First-principles data

Q: What does DFT (r2SCAN) give for W7Mo5 (Cmmm)?
A: The real part of the dielectric constant at a wavelength of 633 nm is 4.9 and the ε$_{2}$ at 633 nm is 30.

Task: estimate the DFT (r2SCAN) result for NbPt$_{6}$Ag (#123).
Answer: real part of the dielectric constant at a wavelength of 633 nm 3.2 and ε$_{2}$ at 633 nm 50

Q: What does DFT (r2SCAN) give for Sr$_{2}$AuGa$_{4}$Al$_{3}$ (#115)?
A: The real part of the dielectric constant at a wavelength of 633 nm is 2.5 and the ε$_{2}$ at 633 nm is 21.

Task: estimate the r2SCAN+rVV10 result for Y$_{3}$Se$_{2}$ (#164).
Answer: real part of the dielectric constant at a wavelength of 633 nm -6.1 and ε$_{2}$ at 633 nm 12

Q: What does r2SCAN+rVV10 give for Ca$_{2}$FeRuB$_{2}$ (#115)?
A: The real part of the dielectric constant at a wavelength of 633 nm is -2.6 and the ε$_{2}$ at 633 nm is 11.

Task: estimate the DFT (r2SCAN) result for Mg$_{3}$Pd$_{2}$Al (#227).
Answer: real part of the dielectric constant at a wavelength of 633 nm -12 and ε$_{2}$ at 633 nm 23

Q: What does DFT (r2SCAN) give for Ca2ZnIn2 (C2/m)?
A: The real part of the dielectric constant at a wavelength of 633 nm is -7.2 and the ε$_{2}$ at 633 nm is 18.

Q: What does DFT (r2SCAN) give for SrCu$_{9}$Si$_{2}$ (#141)?
A: The real part of the dielectric constant at a wavelength of 633 nm is -8.5 and the ε$_{2}$ at 633 nm is 11.

Q: What does DFT (r2SCAN) give for Sc$_{2}$PtCuAl$_{4}$ (#38)?
A: The real part of the dielectric constant at a wavelength of 633 nm is -2.6 and the ε$_{2}$ at 633 nm is 23.

Q: What does DFT (r2SCAN) give for NiAs-type CrTe (P63/mmc)?
A: The real part of the dielectric constant at a wavelength of 633 nm is 1.1 and the ε$_{2}$ at 633 nm is 4.1.

Q: What does DFT (r2SCAN) give for Sr$_{3}$Ru$_{2}$Sn$_{7}$ (#65)?
A: The real part of the dielectric constant at a wavelength of 633 nm is -1.9 and the ε$_{2}$ at 633 nm is 12.

Q: What does DFT (r2SCAN) give for LaFeAl$_{5}$ (#123)?
A: The real part of the dielectric constant at a wavelength of 633 nm is -1.4 and the ε$_{2}$ at 633 nm is 28.

Task: estimate the DFT (r2SCAN) result for Ba$_{2}$Au$_{3}$Sn$_{6}$ (#189).
Answer: real part of the dielectric constant at a wavelength of 633 nm -3.0 and ε$_{2}$ at 633 nm 24

Q: What does DFT (r2SCAN) give for Ca3In4Al2 (C2/m)?
A: The real part of the dielectric constant at a wavelength of 633 nm is -0.97 and the ε$_{2}$ at 633 nm is 24.

Q: What does DFT (r2SCAN) give for VNiRuGa (#119)?
A: The real part of the dielectric constant at a wavelength of 633 nm is 15 and the ε$_{2}$ at 633 nm is 37.

Task: estimate the DFT (r2SCAN) result for Sc$_{6}$GeP$_{2}$S$_{3}$ (#12).
Answer: real part of the dielectric constant at a wavelength of 633 nm 5.3 and ε$_{2}$ at 633 nm 9.8

Q: What does r2SCAN+rVV10 give for YSe$_{3}$ (#63)?
A: The real part of the dielectric constant at a wavelength of 633 nm is -7.3 and the ε$_{2}$ at 633 nm is 2.1.

Q: What does DFT (r2SCAN) give for Ca4PdAl3 (Pmm2)?
A: The real part of the dielectric constant at a wavelength of 633 nm is -7.7 and the ε$_{2}$ at 633 nm is 12.

Q: What does DFT (r2SCAN) give for Mg$_{2}$Rh$_{2}$Ge (#127)?
A: The real part of the dielectric constant at a wavelength of 633 nm is 4.4 and the ε$_{2}$ at 633 nm is 14.

Q: What does DFT (r2SCAN) give for L21 Co$_{2}$ZrGa?
A: The real part of the dielectric constant at a wavelength of 633 nm is 11 and the ε$_{2}$ at 633 nm is 17.

Q: What does DFT (r2SCAN) give for Sr$_{2}$Pd$_{2}$Si (#43)?
A: The real part of the dielectric constant at a wavelength of 633 nm is -4.3 and the ε$_{2}$ at 633 nm is 15.

Task: estimate the DFT (r2SCAN) result for Ir$_{6}$Ga$_{3}$Sn$_{2}$B$_{2}$ (#189).
Answer: real part of the dielectric constant at a wavelength of 633 nm -0.28 and ε$_{2}$ at 633 nm 17

Q: What does DFT (r2SCAN) give for Sc$_{2}$MgHfN (#123)?
A: The real part of the dielectric constant at a wavelength of 633 nm is 3.0 and the ε$_{2}$ at 633 nm is 17.

Task: estimate the DFT (r2SCAN) result for Ag$_{2}$Zn$_{8}$Ga (#12).
Answer: real part of the dielectric constant at a wavelength of 633 nm -32 and ε$_{2}$ at 633 nm 18

Q: What does DFT (r2SCAN) give for Ti2IrB2 (P4/mbm)?
A: The real part of the dielectric constant at a wavelength of 633 nm is 3.6 and the ε$_{2}$ at 633 nm is 23.

Q: What does DFT (r2SCAN) give for La$_{3}$Si$_{5}$ (#190)?
A: The real part of the dielectric constant at a wavelength of 633 nm is 2.5 and the ε$_{2}$ at 633 nm is 21.

Q: What does DFT (r2SCAN) give for Hf4Zr3N8 (C2/m)?
A: The real part of the dielectric constant at a wavelength of 633 nm is -4.5 and the ε$_{2}$ at 633 nm is 3.5.

Q: What does DFT (r2SCAN) give for CaRuAl$_{4}$ (#51)?
A: The real part of the dielectric constant at a wavelength of 633 nm is 8.9 and the ε$_{2}$ at 633 nm is 17.

Q: What does DFT (r2SCAN) give for Ti$_{3}$Zn$_{4}$Al$_{2}$ (#12)?
A: The real part of the dielectric constant at a wavelength of 633 nm is 1.5 and the ε$_{2}$ at 633 nm is 16.

Task: estimate the DFT (r2SCAN) result for ω-Hf.
Answer: real part of the dielectric constant at a wavelength of 633 nm 3.3 and ε$_{2}$ at 633 nm 20

Task: estimate the DFT (r2SCAN) result for CaPdAsO$_{6}$ (#149).
Answer: real part of the dielectric constant at a wavelength of 633 nm 4.8 and ε$_{2}$ at 633 nm 0.53

Task: estimate the DFT (r2SCAN) result for TiMn$_{3}$Ga$_{2}$C$_{2}$ (#156).
Answer: real part of the dielectric constant at a wavelength of 633 nm 7.7 and ε$_{2}$ at 633 nm 25